DFT results

## gas-phase reaction BH3(CO) → BH3 + CO
a collision-limit estimate on PBE0-D3(BJ) results
remark: not checked against measurements
upper-bound log10 k(p→∞) at 200 °C, with k in s⁻¹: 1.2
upper-bound log10 k(p→∞) at 300 °C, with k in s⁻¹: 4.0
upper-bound log10 k(p→∞) at 400 °C, with k in s⁻¹: 5.9

## an isolated pair of neutral Ca and Ge atoms, lowest electronic state found, head-on collision, by centre-of-mass energy
scalar-relativistic r2SCAN results
remark: not checked against measurements
turning-point distance for a collision energy of 1000 eV: 0.525 Å
turning-point distance for a collision energy of 3000 eV: 0.3574 Å

## Ru [P6₃/mmc, #194], vacancy-mediated migration of aluminum, on Ru's site, paired with a vacancy of Ru
r2SCAN results
Bader charge on Al in the most stable configuration: 1.98 e
magnetic moment of Al in the lowest-energy state: 0.0 μ_B
ground-state relaxation volume: -3.4 Å3
nearest aluminum-ruthenium separation in the lowest-energy state: 2.63 Å

## the reaction CH2NC* + O* → CHNC* + OH* on Ni(111)
harmonic transition-state theory on rev-vdW-DF2 results
remark: this method missed its lab check on barriers
log10 k_fwd (s⁻¹ per site, unit coverages) at 200 °C: -2.2
log10 k_fwd (s⁻¹ per site, unit coverages) at 300 °C: 0.3
log10 k_fwd (s⁻¹ per site, unit coverages) at 400 °C: 2.1
lg(k_rev/s⁻¹) at 300 °C, site-normalised, unit coverages: 4.0